DFT results

## reaction Al(dmap)I* → AlI* + dmap* on Al/Cu-terminated η2-CuAl(001) (axes b < c < a), dmap: 1-dimethylamino-2-propoxide
rev-vdW-DF2 results
remark: this method missed its lab check; DFT didn't follow the whole path
transition-state energy relative to the adsorbed reactant: 1.10 eV

## Si-terminated hexagonal MoSi2(10-11) with one Mo atom 1.7 Å below the surface replaced by Nb
r2SCAN+rVV10 on rescaled rev-vdW-DF2 geometries results
remark: the same calculation in rev-vdW-DF2 missed its lab check on pure metals
E_sub (Nb replacing Mo, solid Nb and Mo as references): -0.37 eV
ΔE_seg (this site minus the equivalent site at 4.6 Å depth): -0.20 eV

## Si(100)-(2×1), with one H on each dimer atom, after adding 5.1 HF per nm², one impact of a neutral 25 eV Ar atom, incident at 0° to the surface normal, trajectory 1.55 Å from F (height 0.4 Å above the top) and 1.44 Å from Si (depth 0.5 Å below the top), 0 K slab, snapshot at peak projectile force
PBEsol on r2SCAN geometries results
remark: not checked against measurements; one trajectory, not a mean
P.E. w.r.t. the resting slab and a non-interacting projectile: 3.92 eV

## clean C54 TiSi2(001) surface, surface Si atom (bonded to 4 Ti and 2 Si, and to Si of the adsorbate; level with the adsorbate-free surface's top heavy atom; one of 2 alike) beside intact adsorbed SiCl2, areal coverage of 0.64 per square nanometer
PBEsol ΔSCF on r2SCAN+rVV10 geometries results
remark: its lab check passed, but had no case like this; the thin slab distorts; the surface is metastable, as it has a lower form; at best metastable, as a reacted form is lower
Si 2p3/2 core-level binding energy relative to EF (calibrated against one experimental peak): 99.33 eV
Si 2p3/2 binding energy shift relative to the substrate peak: 0.17 eV

## otherwise bare GaP(110) surface, reaction SH* → S* + H* (decomposition of an adsorbed fragment; the group's H moves to a surface P atom that is three or more bonds from its site, and its S atom bonds to a surface Ga atom that is two bonds from its site) at two bonded surface atoms (Ga-SH and P-H), A_cell = 1.25 nm²
HSE06-D3(BJ)//r2SCAN+rVV10 results
remark: r2SCAN+rVV10 missed its lab check on barriers
energy barrier from the path's initial state: 0.78 eV
reverse Ea, largest rise from a local minimum to a saddle along the reverse path: 0.04 eV

## Mo3Al in Pm-3n, No. 223, freestanding [110]-oriented nanowire, 0.64 nm in diameter,, 15-atom Al4Mo11 repeat unit, axial transport at 300 K
PBEsol + non-self-consistent spin-orbit coupling on rescaled r2SCAN geometries results
remark: not checked against measurements
ballistic conductance at E − EF = -0.2 eV: 1.80 G₀
ballistic conductance at E − EF = -0.1 eV: 1.27 G₀
ballistic conductance at E − EF = +0.1 eV: 2.47 G₀
ballistic conductance at E − EF = +0.2 eV: 2.63 G₀

## amorphous In-Ga-Zn-O (In:Ga:Zn = 1:1:4), Zn atom (bonded to 4 O; 3.20 Å from the defect) at an O vacancy with one H 3.0 Å away (charge -1; as H on metal; the missing O was bonded to 1 In and 2 Zn; the metals nearest to the vacant site are In at 1.5 Å, Zn at 1.7 Å, Zn at 2.6 Å, Ga at 3.1 Å and Zn at 3.1 Å)
LAK on r2SCAN geometries results
remark: such values missed their lab check; a learned potential made the glass; metals trap two of the electrons, and in HSE06 such forms are almost never as stable as charge +1
nuclear quadrupole coupling constant C_Q of ⁶⁷Zn: -25.1 MHz

## CdTe, Zn interstitial defect, using elemental reference phases for the atomic chemical potentials
HSE results
remark: a lower state may be missing; not checked against measurements
defect formation energy E^f for a mid-gap Fermi level: 0.94 eV
ground-state defect charge for EF − EV = Eg/2: 2 e
defect formation energy at the valence band maximum (q = +2): -0.64 eV
defect formation energy at the valence band maximum (q = 0): 1.90 eV

## amorphous In-Ga-Zn-O (In:Ga:Zn = 3:1:1), O atom (bonded to 3 In and 1 Ga at 1.90 to 2.26 Å), defect-free, melt-quenched sample 6
r²SCAN results
remark: such values missed their lab check; a learned potential made the glass
¹⁷O quadrupole coupling C_Q (eQV_zz/h): -1.53 MHz
asymmetry ηQ of the quadrupole coupling tensor: 0.79

## amorphous In-Ga-Zn-O (In:Ga:Zn = 1:1:2), Zn atom (bonded to 4 O; 3.02 Å from the defect) at two interstitial H from a split H2 (charge 0; as one H on metal and a hydroxyl; the metals nearest to either H are Zn at 1.6 Å, Zn at 2.5 Å, In at 2.6 Å, In at 2.6 Å and In at 2.8 Å)
LAK on r2SCAN geometries results
remark: such values missed their lab check; a learned potential made the glass
nuclear quadrupole coupling constant C_Q of ⁶⁷Zn: -25.5 MHz

## a-InGaZnO4 (cooling rate 270 K/ps), O atom (of a hydroxyl; neighbours Zn at 2.09 Å (which has 4 O), In at 2.28 Å (6 O), In at 2.52 Å (6 O); H at 0.977 Å; 0.98 Å from the defect) at interstitial H (charge +1; as a hydroxyl; nearest metals Zn at 2.4 Å, Zn at 2.6 Å, In at 2.7 Å, Ga at 3.0 Å and In at 3.0 Å), broadening of 1 eV, energy axis shifted so the ZnO peak matches experiment
LAK with a full core hole on r2SCAN geometries results
remark: not checked against measurements; a learned potential made the glass; includes a lasting rearrangement of the glass
absolute height of the 1st of 3 peaks in the oxygen K-edge absorption spectrum: 1.04 Mb
O K-edge XAS peak cross-section (peak 2 of 3): 1.09 Mb
photoabsorption cross-section σ at the 3rd of 3 O K-edge peaks: 0.41 Mb

## Cu in Fm-3m, cleavage through a sheet of Ag on Cu sites in the (111) plane, 2.01 Ag per nm² or 1 per 9 primitive cells of the plane, neutral cell, cut between atomic planes 2.06 Å apart
r²SCAN results
remark: not checked against measurements
relaxed work of separation W_sep (both surfaces combined): 2.96 J m-2